DFT results

formula	space group	functional	remark	result
Nb2Cu	Fmmm	r²SCAN	metallic, and in good metals electrons carry most of the heat	ratio of bulk to shear moduli (K/G) 3.83; longitudinal speed of sound 5.00 km s⁻¹; sound velocity vT (shear mode) 2.20 km s⁻¹; mean acoustic wave velocity 2.48 km s⁻¹; Debye temp. 294 K; minimum lattice thermal conductivity 0.83 W/m-K
Ni3Au3Te8	R-3m	r²SCAN+rVV10	-	mean atomic volume 24.7 A^3/atom
Rb4Zr6CCl18	C2/m	r²SCAN+rVV10	-	bulk modulus B0 16 GPa
RbLuBeS3	Cmcm	r²SCAN	-	electron DOS effective mass 0.73 m₀; CB effective density of states at 300 K 1.6e+19 per cm³; energy distance from the lowest conduction band to the next 0.41 eV; hole effective mass mh* 0.82 m₀; hole DOS effective mass 1.7 m₀; hole effective density of states (Nv) at 300 K 5.4e+19 per cm³